When magnesium monoxide (MgO) (Fm-3m, #225) (sheared along [100] on (001), cell otherwise free to relax) is calculated with DFT-r2SCAN, the relative volume change at 21% shear strain is 1.7 %, the relative volume change at 24.5% shear strain is 3.6 %, the relative volume change at 26.2% shear strain is 4.9 % and the relative volume change at 28% shear strain is 6.5 %. We ran DFT-r2SCAN on aluminium (Al) (Fm-3m, #225) (compression ∥ [111], all other σ_ij = 0) and found that its change in volume when compressed to 12% strain is -1.7 %. We ran DFT-r2SCAN on germanium(II) telluride (GeTe) (R3m, #160) (polar rhombohedral structure, in tension along [10-10], other stresses relaxed) and found that its dilatation at 1% applied strain in tension is 0.3 %, its dilatation at 1.75% applied strain in tension is 0.4 % and its dilatation at 2.1% applied strain in tension is 0.6 %. When titanium(III) nitride (TiN) (Fm-3m, #225) (tensile axis ∥ [221], all other σ_ij = 0) is calculated with DFT-r2SCAN, the dilatation at 1% applied strain in tension is 0.5 %, the dilatation at 2.5% applied strain in tension is 1.3 %, the dilatation at 5% applied strain in tension is 2.7 %, the dilatation at 7.5% applied strain in tension is 4.1 %, the dilatation at 10% applied strain in tension is 5.6 % and the dilatation at 12.5% applied strain in tension is 7.0 %. We ran DFT-r2SCAN on gallium monoarsenide (GaAs) (F-43m, #216) (uniaxial tension along [100] superimposed on a constant hydrostatic tensile stress of 2 GPa, other stress components relaxed, stress and strain relative to the hydrostatic state) and found that its dilatation at 15% applied strain in tension is 8.8 %, its dilatation at 17.5% applied strain in tension is 10.7 %, its dilatation at 20% applied strain in tension is 12.7 %, its dilatation at 22.5% applied strain in tension is 14.7 %, its dilatation at 25% applied strain in tension is 16.6 % and its dilatation at 27.5% applied strain in tension is 18.3 %. We ran DFT-r2SCAN on nickel monoaluminide (NiAl) (Pm-3m, #221) ((100) equi-biaxial tensile straining with free Poisson relaxation perpendicular to the plane) (remark: past the first instability in r2SCAN) and found that its relative volume change at 20% biaxial strain is 29.0 %, its relative volume change at 22% biaxial strain is 32.7 %, its relative volume change at 24% biaxial strain is 36.6 %, its relative volume change at 26% biaxial strain is 40.5 % and its relative volume change at 28% biaxial strain is 44.4 %. We ran DFT-r2SCAN on strontium titanium trioxide (SrTiO3) (Pm-3m, #221) (cubic perovskite structure, in tension along [111], other stresses relaxed) (remark: in r2SCAN the structure is unstable, or nearly so, even before it's strained; run without spin, though a magnetic state lies lower at the highest stress) and found that its dilatation at 15% applied strain in tension is 8.6 %, its dilatation at 17.5% applied strain in tension is 10.2 %, its dilatation at 20% applied strain in tension is 11.8 %, its dilatation at 22.5% applied strain in tension is 13.4 %, its dilatation at 25% applied strain in tension is 15.2 % and its dilatation at 27.5% applied strain in tension is 16.9 %. When columbium (Nb) (Im-3m, #229) (tensile axis ∥ [110], all other σ_ij = 0) is calculated with DFT-r2SCAN (remark: the structure may change to another form before the highest stress; past the first instability in r2SCAN), the dilatation at 45% applied strain in tension is 23.9 %. When TiSi2 (Fddd) (C54 structure, axes b < a < c, in tension along [110], other stresses relaxed) is calculated with DFT-r2SCAN, the dilatation at 14% applied strain in tension is 11.6 %, the dilatation at 14.6% applied strain in tension is 12.0 %, the dilatation at 15% applied strain in tension is 12.3 %, the dilatation at 15.3% applied strain in tension is 12.6 %, the dilatation at 15.6% applied strain in tension is 12.8 % and the dilatation at 16.2% applied strain in tension is 13.5 %. When boron nitride (BN) (F-43m, #216) (sheared along [1-10] on (111), cell otherwise free to relax) is calculated with DFT-r2SCAN, the relative volume change at 1.4% shear strain is 0.0 %, the relative volume change at 3.5% shear strain is 0.0 %, the relative volume change at 7% shear strain is 0.1 %, the relative volume change at 10.5% shear strain is 0.2 %, the relative volume change at 14% shear strain is 0.3 % and the relative volume change at 17.5% shear strain is 0.5 %. We ran DFT-r2SCAN on an ordered alloy with Sn on 1 of 8 Al sites in AlN (P63mc) (wurtzite structure, neutral Al7SnN8 cell of symmetry P3m1, in shear on (10-10) along [-12-10], other stresses relaxed) (remark: run without spin, though a magnetic state lies lower at the highest stress) and found that its relative volume change at 1.4% shear strain is -0.2 %, its relative volume change at 2.4% shear strain is -0.2 %, its relative volume change at 3.5% shear strain is -0.3 %, its relative volume change at 7% shear strain is -0.4 %, its relative volume change at 10.5% shear strain is -0.6 % and its relative volume change at 14% shear strain is -0.8 %. When tungsten silicide (WSi2) (I4/mmm, #139) (C11b, uniaxial strain ⊥ (100), transverse lattice vectors fixed) is calculated with DFT-r2SCAN (remark: past the first instability in r2SCAN), the dilatation at 18% applied strain in tension is 18.0 %, the dilatation at 21% applied strain in tension is 21.0 %, the dilatation at 24% applied strain in tension is 24.0 % and the dilatation at 27% applied strain in tension is 27.0 %. We ran DFT-r2SCAN on elemental tantalum (Ta) (Im-3m, #229) (under uniaxial strain perpendicular to (100), in-plane lattice parameters fixed) (remark: past the first instability in r2SCAN) and found that its dilatation at 39% applied strain in tension is 39.0 %, its dilatation at 42% applied strain in tension is 42.0 %, its dilatation at 45% applied strain in tension is 45.0 %, its dilatation at 48% applied strain in tension is 48.0 %, its dilatation at 51% applied strain in tension is 51.0 % and its dilatation at 54% applied strain in tension is 54.0 %. When wolfram (W) (Im-3m, #229) (sheared along [100] on (001), cell otherwise free to relax) is calculated with DFT-r2SCAN, the relative volume change at 21% shear strain is 2.4 %, the relative volume change at 23.7% shear strain is 3.1 %, the relative volume change at 24.5% shear strain is 3.3 %, the relative volume change at 25.4% shear strain is 3.5 %, the relative volume change at 26.2% shear strain is 3.8 % and the relative volume change at 28% shear strain is 3.6 %. We ran DFT-r2SCAN on C (Fd-3m) (in shear on (111) along [1-10], other stresses relaxed) and found that its relative volume change at 1.4% shear strain is 0.0 %, its relative volume change at 3.5% shear strain is 0.0 %, its relative volume change at 7% shear strain is 0.1 %, its relative volume change at 10.5% shear strain is 0.3 %, its relative volume change at 14% shear strain is 0.6 % and its relative volume change at 17.5% shear strain is 0.9 %. We ran DFT-r2SCAN on aluminium arsenide (AlAs) (F-43m, #216) (tensile axis ∥ [100], all other σ_ij = 0) and found that its dilatation at 30% applied strain in tension is 17.6 %, its dilatation at 32.5% applied strain in tension is 19.1 %, its dilatation at 35% applied strain in tension is 19.8 % and its dilatation at 37.5% applied strain in tension is 19.8 %. We ran DFT-r2SCAN on platinum (Pt) (Fm-3m, #225) (sheared along [-1-12] on (111), cell otherwise free to relax) (remark: a lower, probably false magnetic state was set aside; past the first instability in r2SCAN) and found that its relative volume change at 7% shear strain is 0.3 %, its relative volume change at 10.5% shear strain is 0.7 %, its relative volume change at 12.2% shear strain is 0.9 %, its relative volume change at 14% shear strain is 1.2 %, its relative volume change at 15.8% shear strain is 1.5 % and its relative volume change at 17.5% shear strain is 1.8 %. When TaN (P-6m2) (WC-type structure, in tension along [10-10], other stresses relaxed) is calculated with DFT-r2SCAN, the dilatation at 15% applied strain in tension is 10.6 %, the dilatation at 17.5% applied strain in tension is 12.7 %, the dilatation at 20% applied strain in tension is 15.2 % and the dilatation at 22.5% applied strain in tension is 17.6 %. We ran DFT-r2SCAN on iridium (Ir) (Fm-3m, #225) (pulled along [111] under a steady isostatic pressure of 4 GPa, otherwise free to deform, stress and strain zeroed after pressurization) (remark: past the first instability in r2SCAN) and found that its dilatation at 10% applied strain in tension is 6.6 %, its dilatation at 12.5% applied strain in tension is 8.3 %, its dilatation at 15% applied strain in tension is 9.9 %, its dilatation at 17.5% applied strain in tension is 11.6 %, its dilatation at 20% applied strain in tension is 13.2 % and its dilatation at 22.5% applied strain in tension is 14.9 %. We ran DFT-r2SCAN on a periodically ordered alloy containing 1 Sn_Si per 16 Si lattice sites in elemental silicon (Si) (Fd-3m, #227) (Si15Sn (F-43m), uncharged cell, stretched in the [111] direction with all other strains free to relax) and found that its dilatation at 15% applied strain in tension is 11.3 %, its dilatation at 17.5% applied strain in tension is 13.3 %, its dilatation at 20% applied strain in tension is 15.3 % and its dilatation at 22.5% applied strain in tension is 17.4 %. We ran DFT-r2SCAN on copper (Cu) (Fm-3m, #225) ((111)[11-2] shear at a constant hydrostatic pressure of 8 GPa, other stress components relaxed, stress and strain relative to the hydrostatic state) and found that its relative volume change at 14% shear strain is 0.2 % and its relative volume change at 17.5% shear strain is 0.3 %. We ran DFT-r2SCAN on cobalt disilicide (CoSi2) (Fm-3m, #225) (fluorite lattice, [100] tensile loading under constant 4 GPa hydrostatic confinement, all other strains free to relax, stress and strain as increments from the hydrostatic preload) (remark: run without spin, though a magnetic state lies lower at the highest stress; past the first instability in r2SCAN) and found that its dilatation at 30% applied strain in tension is 10.3 %, its dilatation at 32.5% applied strain in tension is 11.7 %, its dilatation at 35% applied strain in tension is 13.0 %, its dilatation at 37.5% applied strain in tension is 14.4 %, its dilatation at 40% applied strain in tension is 15.8 % and its dilatation at 42.5% applied strain in tension is 17.2 %. We ran DFT-r2SCAN on hafnium(IV) oxide (HfO2) (P2_1/c, #14) (baddeleyite phase, a < b < c, β = 100°, uniaxial compression along [001], all other stress components relaxed) (remark: past the first instability in r2SCAN) and found that its change in volume when compressed to 20% strain is -13.6 %, its change in volume when compressed to 22% strain is -14.8 %, its change in volume when compressed to 24% strain is -15.8 %, its change in volume when compressed to 25% strain is -15.9 % and its change in volume when compressed to 25.5% strain is -15.8 %. We ran DFT-r2SCAN on elemental rhodium (Rh) (Fm-3m, #225) (sheared along [001] on (110), cell otherwise free to relax) (remark: run without spin, though a magnetic state lies lower at the highest stress; past the first instability in r2SCAN) and found that its relative volume change at 14% shear strain is 2.0 %, its relative volume change at 17.5% shear strain is 3.1 %, its relative volume change at 21% shear strain is 4.4 %, its relative volume change at 24.5% shear strain is 5.9 %, its relative volume change at 28% shear strain is 7.5 % and its relative volume change at 29.8% shear strain is 8.4 %.